{"formula": "amorphous indium gallium oxide with an atomic In:Ga ratio of 2:1", "case": "In atom (bonded to 6 O; 2.38 Å from the defect) at an O vacancy (charge +2; the missing O was bonded to 2 In and 2 Ga; nearest metals Ga at 2.3 Å, Ga at 2.3 Å, In at 2.4 Å, In at 2.4 Å and In at 3.6 Å)", "xc": "DFT (r2SCAN)", "remark": "such values missed their lab check, which had only other elements; a learned potential made the glass", "quadrupole coupling C_Q of ¹¹⁵In [MHz]": 187, "field-gradient asymmetry η": 0.67}
{"formula": "amorphous In-Ga-Zn-O (In:Ga:Zn = 4:2:3)", "case": "O atom (neighbours In at 2.10 Å (which has 5 O), In at 2.15 Å (5 O), In at 2.21 Å (5 O), In at 2.52 Å (6 O); 2.56 Å from the defect) at an O vacancy (charge 0; the missing O was bonded to 3 In; nearest metals In at 1.5 Å, In at 2.1 Å, In at 2.5 Å, Zn at 2.8 Å and Zn at 3.3 Å), 1 eV broadening, energy scale calibrated to ZnO's measured peak", "xc": "LAK with a full core hole on r2SCAN geometries", "remark": "not checked against measurements; a learned potential made the glass", "peak cross-section of the O K-edge absorption (1st of 4 peaks) [Mb]": 0.68, "peak cross-section of the O K-edge absorption (2nd of 4 peaks) [Mb]": 0.68, "peak cross-section of the O K-edge absorption (3rd of 4 peaks) [Mb]": 0.60, "peak cross-section of the O K-edge absorption (4th of 4 peaks) [Mb]": 0.42}
{"formula": "Al-for-Ru substitution at the coincidence-site-lattice interface of RuAl(110) with O-terminated α-quartz SiO2(0001)", "case": "one antisite atom per 1.26 nm², matched at 10:6 surface cells, rotated by 0°, SiO2 strained by 1.1% and -1%", "xc": "DFT-PBEsol", "remark": "the same calculation in r2SCAN missed its lab check; an idealized interface, with no sites tried inside the SiO2; the partner has distorted; the interface was relaxed in a higher electronic state; the conductor would break within itself first; the fracture surfaces are metastable; the bare oxygen-rich face may have a lower form", "Rice-Wang change in the work of separation per antisite atom (negative if embrittling) (antisite atom on the RuAl fracture surface) [eV]": 0.33}
{"formula": "HZO", "sg": "Pc", "case": "pair made of Y on the Hf site and Ga on the Hf site, polar orthorhombic phase, Hf and Zr in alternate (001) planes, charge -1, spin 1/2, about C1 symmetry, nucleus: Zr with 7 O at 2.02 to 2.27 Å, 2.27 Å from the atom with the most spin", "xc": "DD-PBE0 on HSE06 geometries", "remark": "a lower, rearranged state exists; the isotropic part is numerically unsure by about 3 MHz; the isotropic part lacks core polarization", "isotropic ⁹¹Zr hyperfine coupling a [MHz]": 5.82}
{"formula": "ligand dissociation on Si/Ti-terminated Ti5Si3(0001) (*Ti(cyclo[CCHCHCHCHCH])(C6H6) → *Ti(C6H6) + *cyclo[CCHCHCHCHCH])", "xc": "optB88-vdW//rev-vdW-DF2", "remark": "this method puts whole depositions too far uphill; the program warned about an electronic state", "reaction energy (each species adsorbed separately) [eV]": 0.25}
{"formula": "intermediate of the gas-phase protolysis Pt(CH3)2CpCl + HCl → Pt(CH3)CpCl2 + CH4", "case": "singlet, whose only reacting bonds are the old Pt-C and the new H-C", "xc": "ωB97X-D3(BJ)", "Pt-C distance (bond that the reaction breaks) [Å]": 2.47, "Pt-C Mayer bond order (bond that the reaction breaks)": 0.38, "H-Cl distance (bond that the reaction breaks) [Å]": 2.35, "H-Cl Mayer bond order (bond that the reaction breaks)": 0.16, "Pt-Cl distance (bond that the reaction forms) [Å]": 3.49, "Pt-Cl Mayer bond order (bond that the reaction forms)": 0.16}
{"formula": "SiH3(ads) on (Co,Si)-terminated CoSi(100) (Si precoverage = 13.7 atoms/nm²)", "case": "1.17 nm² cell", "xc": "rev-vdW-DF2", "remark": "this method missed its lab check on clean surfaces", "formation energy (against SiH4(g) and H2(g)) [eV]": -0.78, "change in adsorption energy from the clean surface (positive if weaker) [eV]": 0.43}
{"formula": "bare Ir(111)", "case": "band of the antisymmetric deformation of CH3 bonded to Si (mixed with the antisymmetric deformation of CH3 bonded to N; umbrella of CH3 bonded to N; 5 modes per cell) at the reacting site after the step SiMe3* → SiMe2* + Me* (earlier: SiMe3(NMe2) dissociates at its bond to NMe2), 1.0 nm² cell", "xc": "r2SCAN+rVV10", "remark": "not checked against measurements; the product may have lower forms", "infrared intensity (per cell, field normal to the surface) [km/mol]": 1.4}
{"formula": "gas-phase silylation Cu(iPr-amd) + SiH2Cl2 → Cu(SiHCl2) + HiPr-amd", "case": "HiPr-amd: N,N'-diisopropylacetamidine, iPr-amd: N,N'-diisopropylacetamidinate", "xc": "transition-state theory with Eckart tunneling on PBE0-D3(BJ)//ωB97X-D3(BJ)", "remark": "not checked against measurements; overstated, as the saddle lies below the reactants; the pair may be trapped as a complex", "log10 of the rate constant in cm³ molecule⁻¹ s⁻¹ (100 °C, high-pressure limit)": -9.7, "log10 of the rate constant in cm³ molecule⁻¹ s⁻¹ (200 °C, high-pressure limit)": -10.6, "log10 of the rate constant in cm³ molecule⁻¹ s⁻¹ (300 °C, high-pressure limit)": -11.4, "log10 of the rate constant in cm³ molecule⁻¹ s⁻¹ (400 °C, high-pressure limit)": -11.9}
{"formula": "OH adsorbed on Al/Cu-terminated θ-CuAl2(101)", "xc": "rev-vdW-DF2", "shortest bond from adsorbate O to surface Al [Å]": 1.78, "shortest bond from adsorbate O to surface Cu [Å]": 2.16, "O-H bond length within the adsorbate [Å]": 0.97}
{"formula": "reaction Mo(PhEt)2* → Mo(PhEt)* + PhEt* on Mo(321) precovered with 5.4 CO per nm²", "case": "1.67 nm² cell, PhEt: ethylbenzene", "xc": "harmonic transition-state theory on rev-vdW-DF2", "remark": "this method missed its lab check on clean surfaces' barriers; an adsorbate's ring lies on the surface, and has nearly left its metal; may be too fast, as any rise to the separated fragments isn't counted", "log10 of the forward rate constant in s⁻¹ (200 °C)": 8.3, "log10 of the forward rate constant in s⁻¹ (300 °C)": 9.1, "log10 of the forward rate constant in s⁻¹ (400 °C)": 9.7}
{"formula": "clean (10-10) surface of GaN", "case": "recoil ejection of Ga from the surface, kick 25° from the outward normal at a random open azimuth to the Ga atom, which has 3 Ga-N bonds to the surface and lies 0.26 Å below the highest atom, 0.99 nm² cell at 0 K", "xc": "RPBE on r2SCAN geometries", "remark": "not checked against measurements", "frozen-atom removal energy (to take neutral Ga far away with every atom frozen) [eV]": 7.70}
{"formula": "low-density amorphous InGaZnO4 (5.53 g/cm³)", "case": "Zn atom (with a share of the trapped electrons; neighbours O at 1.98 and 1.98 Å; H at 1.94 Å; nearest metal Ga at 2.49 Å; 1.23 Å from the defect) at an O vacancy holding one H (charge -1; as H on metal; the missing O was bonded to 1 Ga and 2 Zn; nearest metals Zn at 1.2 Å, Zn at 1.8 Å, Ga at 1.9 Å, Zn at 3.3 Å and Ga at 3.8 Å)", "xc": "LAK on r2SCAN geometries", "remark": "such values missed their lab check; a learned potential made the glass; it may ionize in a larger cell; metals trap two of the electrons, and in HSE06 such forms are almost never as stable as charge +1", "quadrupole coupling C_Q of ⁶⁷Zn [MHz]": 18.9, "field-gradient asymmetry η": 0.06}
{"formula": "Ta", "sg": "Im-3m", "case": "Ag on Ta's site at the 1/2⟨111⟩ screw dislocation, Burgers vector 1/2⟨111⟩, line along ⟨111⟩, one defect per 8.5 Å of line", "xc": "RPBE on PBEsol geometries", "remark": "the same calculation in r2SCAN missed its lab check; only the best place tried, as it's hardly bound or is repelled", "binding energy to the dislocation (positive if they attract) [eV]": 0.02}
{"formula": "rutile TiO2 supercell (8 formula units) containing 1 oxygen vacancy and 2 Al substituting for Ti", "case": "lowest arrangement found, (101) film strained 50% of the way to the lattice of IrO2, space group P1, the ideal rutile cell's axes", "xc": "r2SCAN+rVV10", "remark": "not checked against measurements; the film keeps a shear from its dopants' order", "lattice constant a [Å]": 4.561, "lattice constant b [Å]": 4.504, "lattice constant c [Å]": 2.956}
{"formula": "silicon carbide", "sg": "P6_3mc", "case": "Ni on Si's site at the Si core of the Frank partial of vacancy type, 4H polytype, Burgers vector 1/4[0001], line along ⟨11-20⟩, fault plane (0001), lowest core structure found, one defect per 12.3 Å of line", "xc": "HSE06 on r2SCAN geometries", "remark": "not checked against measurements", "most stable charge state (at the core, Fermi level at mid-gap) [e]": -1, "most stable charge state (in the bulk, Fermi level at mid-gap) [e]": -1, "transition level above the bulk valence band (+2/+1, at the core) [eV]": 0.75, "transition level above the bulk valence band (+1/0, at the core) [eV]": 0.78, "transition level above the bulk valence band (0/-1, at the core) [eV]": 1.11, "transition level above the bulk valence band (+1/0, in the bulk) [eV]": 0.41}
{"formula": "amorphous In-Zn oxide (In:Zn = 2:1)", "case": "O atom (neighbours In at 2.09 Å (which has 6 O), In at 2.14 Å (5 O), In at 2.22 Å (5 O); 2.62 Å from the defect) at interstitial H (charge -1; as H on metal; nearest metals Zn at 1.7 Å, In at 2.0 Å, Zn at 2.5 Å, In at 3.1 Å and In at 3.3 Å)", "xc": "LAK ΔSCF on r2SCAN geometries", "remark": "not checked against measurements; a learned potential made the glass; usually not the lowest form at this charge; includes a lasting rearrangement of the glass; without the cell's charged background, about 0.2 eV higher per unit of positive charge", "core-level O 1s binding-energy shift (relative to its element's mean in the defect-free film) [eV]": -0.73}
{"formula": "Ge-doped AlAs (F-43m, 6.8×10²⁰ cm⁻³, 3.12% of Al sites substituted)", "case": "periodic array of neutral dopants, at the undoped r2SCAN lattice, site symmetry -43m", "xc": "DFT (r2SCAN)", "remark": "not checked against measurements", "mean nearest-neighbor distance of Ge [Å]": 2.532, "displacement of Ge from the lattice site [Å]": 0.00, "magnetic moment per dopant [μB]": 0.80, "mean nearest-neighbor distance of the replaced atom in the undoped host [Å]": 2.459}
{"formula": "(110) surface of CuCl", "case": "reaction Cu(HCOO)* → Cu vacancy + Cu(HCOO)(g) at a top Cu atom (originally bonded to 3 Cl), 1.60 nm² cell", "xc": "r2SCAN+rVV10", "remark": "not checked against measurements; the whole slab distorted, so it may not be the real surface", "desorption energy of the etch product [eV]": 3.09}
{"formula": "InN (P63mc) with Sn on 6.25% of the In sites (2.0×10²¹ cm⁻³)", "case": "periodic array of neutral dopants, at the undoped r2SCAN lattice, no spin-orbit coupling", "xc": "TASK on r2SCAN geometries", "remark": "not checked against measurements", "dopant scattering potential for electrons (rms matrix element times cell volume, between states 0.55 Å⁻¹ apart and 1.44 eV from the band edge) [eV Å³]": 52}
{"formula": "β-Si3N4(0001) functionalized with NH2 at 6.0/nm² and NH at 6.0/nm²", "case": "band of the Si-N stretch of NH2 bonded to Si (2 modes per cell) at the reacting site after the step N-H* + HfCp(NMe2)3 → N-Hf(C5H5)(NMe2)2* + HNMe2, 1.5 nm² cell", "xc": "rev-vdW-DF2", "remark": "not checked against measurements; the product may have lower forms", "infrared intensity (per cell, field normal to the surface) [km/mol]": 2.1}
{"formula": "antiparallel bilayer of CdI2-type ZnBr2 on PtSe2 sliding from AbC AcB to AbC BaC stacking", "case": "sites lettered from the bottom, anions in capitals, strained to a common lattice", "xc": "DFT (LDA)", "remark": "not checked against measurements", "peak interlayer shear stress (out of AbC BaC stacking) [MPa]": 295}
{"formula": "dititanium nitride", "sg": "P4_2/mnm", "case": "S trapped at a vacancy of N, S next to 6 Ti", "xc": "DFT (r2SCAN)", "remark": "rough, from a coarse k-mesh", "relaxation volume [Å³]": 12.9}
{"formula": "CH2NCH on Al-terminated Ni2Al3(10-11)", "xc": "rev-vdW-DF2", "shortest bond from adsorbate C to surface Al [Å]": 2.01, "shortest bond from adsorbate N to surface Al [Å]": 1.97, "longest C-H bond length within the adsorbate [Å]": 1.11, "longest C-N bond length within the adsorbate [Å]": 1.44}